Simulation summary

Formula & Space group & System & Theory & Result \\
\hline
cubic Ge$_5$C$_3$ & P-43m & - & PET-OMat-S (machine-learned potential) & G$_{VRH}$ 89.49 GPa; Hill Young's modulus E$_H$ 216.8 GPa; second-order elastic constant C$_{11}$ 215.3 GPa; second-order elastic constant C$_{12}$ 79.91 GPa; second-order elastic constant C$_{44}$ 107.9 GPa; Poisson's ratio (Voigt–Reuss–Hill average) 0.211 \\
In4NP3 & R3m & - & PBE & G$_{VRH}$ 28.14 GPa; Hill Young's modulus E$_H$ 73.87 GPa; second-order elastic constant C$_{11}$ 103.5 GPa; second-order elastic constant C$_{12}$ 50.08 GPa; second-order elastic constant C$_{13}$ 38.07 GPa; second-order elastic constant C$_{33}$ 132.5 GPa \\
tetragonal PbSi$_4$Ge$_5$ & I-4m2 & - & PET-OMAD-S (machine-learned potential) & G$_{VRH}$ 24.10 GPa; Hill Young's modulus E$_H$ 64.56 GPa; second-order elastic constant C$_{11}$ 117.9 GPa; second-order elastic constant C$_{12}$ 32.88 GPa; second-order elastic constant C$_{13}$ 51.11 GPa; second-order elastic constant C$_{33}$ 97.61 GPa \\
In2TeSe & R3m & - & PBE+D3(BJ) & G$_{VRH}$ 14.46 GPa; Hill Young's modulus E$_H$ 36.43 GPa; second-order elastic constant C$_{11}$ 56.96 GPa; second-order elastic constant C$_{12}$ 17.70 GPa; second-order elastic constant C$_{13}$ 12.94 GPa; second-order elastic constant C$_{33}$ 34.27 GPa \\
cubic ordered Si$_{0.875}$Ge$_{0.125}$ & P-43m & lattice fixed to that of SnSi$_7$ & GFN1-xTB (tight binding) & G$_{VRH}$ 43.61 GPa; Hill Young's modulus E$_H$ 106.8 GPa; second-order elastic constant C$_{11}$ 108.5 GPa; second-order elastic constant C$_{12}$ 42.59 GPa; second-order elastic constant C$_{44}$ 52.62 GPa \\
cubic Al$_2$PtTi & Fm-3m & lattice fixed to that of TiNiAl$_2$ & PET-OMat-S (machine-learned potential) & G$_{VRH}$ 59.00 GPa; Hill Young's modulus E$_H$ 160.1 GPa; second-order elastic constant C$_{11}$ 241.0 GPa; second-order elastic constant C$_{12}$ 159.2 GPa; second-order elastic constant C$_{44}$ 75.42 GPa; Poisson's ratio (Voigt–Reuss–Hill average) 0.357 \\
trigonal ordered ZrS$_{1.5}$Se$_{0.5}$ & P-3m1 & - & MACE-MPA-0+D3(BJ) (machine-learned potential) & G$_{VRH}$ 22.80 GPa; Hill Young's modulus E$_H$ 57.60 GPa; second-order elastic constant C$_{11}$ 138.6 GPa; second-order elastic constant C$_{12}$ 27.20 GPa; second-order elastic constant C$_{13}$ 11.80 GPa; second-order elastic constant C$_{33}$ 44.27 GPa \\
tetragonal VLi$_2$Se$_2$ & P-4m2 & - & SevenNet-l3i5 (machine-learned potential) & G$_{VRH}$ 12.79 GPa; Hill Young's modulus E$_H$ 33.68 GPa; second-order elastic constant C$_{11}$ 43.79 GPa; second-order elastic constant C$_{12}$ 25.55 GPa; second-order elastic constant C$_{13}$ 22.51 GPa; second-order elastic constant C$_{33}$ 47.03 GPa \\